Simulation summary

Hg2ZnSTe2 (P3m1) / DFT-PBE / formation energy from the elements -0.20 eV atom⁻¹
Al₅As₃Sb₂ (Imm2) / DFT-PBEsol (remark: doubtful: it includes the strain energy of another functional's geometry) / formation energy from the elements -0.28 eV atom⁻¹
Sn3Si (P-6m2) / DFT (LDA) (remark: doubtful: it includes the strain energy of another functional's geometry) / formation energy from the elements 0.11 eV atom⁻¹
PbCaZr2O6 (P4/mmm) / rev-vdW-DF2 (remark: doubtful: it includes the strain energy of another functional's geometry) / formation energy from the elements -3.01 eV atom⁻¹
CaMgF4 (Cmc21) / DFT-PBE / formation energy from the elements -3.65 eV atom⁻¹
NbW (Cmmm) / DFT (LDA) / formation energy from the elements -0.06 eV atom⁻¹
InGa₃O₆ (R32) / DFT-PBEsol / formation energy from the elements -1.84 eV atom⁻¹
Cs₄SnS₄ (P-43m) / DFT-PBEsol / formation energy from the elements -1.02 eV atom⁻¹
CeAgSb₂ (P4/nmm) / SevenNet-l3i5 (machine-learned potential) / formation energy from the elements -0.67 eV atom⁻¹
CdIn₂SiO₆ (P-6m2) / DFT-PBEsol (remark: doubtful: it includes the strain energy of another functional's geometry) / formation energy from the elements -1.59 eV atom⁻¹
Ge₂Al₂Te₅ (P-3m1) / rVV10 / formation energy from the elements -0.21 eV atom⁻¹
Sn₃C₂Ge (P3m1) / rev-vdW-DF2 / formation energy from the elements 0.73 eV atom⁻¹
Mg₄ScCrO₇ (P6₃/mmc) / PBE+U / formation energy from the elements -3.00 eV atom⁻¹
HfZr2Nb2N5 (R3m) / DFT-PBE / formation energy from the elements -1.42 eV atom⁻¹
Ag3In2CoO6 (C2/m) / DFT (LDA) (remark: doubtful: it includes the strain energy of another functional's geometry) / formation energy from the elements -1.16 eV atom⁻¹
BaSrO2 (Imma), C2/m order / DFT-PBEsol / formation energy from the elements -2.65 eV atom⁻¹
Pd₃CuSn₂ (Immm) / PET-OMAD-S (machine-learned potential) / formation energy from the elements -0.41 eV atom⁻¹
C11b TaNi₂ / rSCAN (remark: doubtful: it includes the strain energy of another functional's geometry) / formation energy from the elements -0.31 eV atom⁻¹
MgSn₃O₄ (P4mm) / MACE-MPA-0+D3(BJ) (machine-learned potential) / formation energy from the elements -1.72 eV atom⁻¹
Hf₃Al₃C₅ (P6₃/mmc) / DFT-PBEsol / formation energy from the elements -0.61 eV atom⁻¹
In₃As₂Sb (Imm2) / DFT-PBE (remark: doubtful: it includes the strain energy of another functional's geometry) / formation energy from the elements -0.19 eV atom⁻¹
InNaSe (P4/mmm) / SevenNet-0 (machine-learned potential) / formation energy from the elements -0.47 eV atom⁻¹
YScBN3 (Imm2) / DFT-PBEsol / formation energy from the elements -0.95 eV atom⁻¹
NaCl-type ScAs / PET-MAD-S 1.6 (machine-learned potential) / formation energy from the elements -1.60 eV atom⁻¹; vs experiment: formation enthalpy -65.2 kcal/mol, or -1.41 eV/atom (NaCl structure)